Computed values

PBE predicts that Sc3Y2N5 [Immm] has a cell volume per atom of 12.9 Å³ per atom.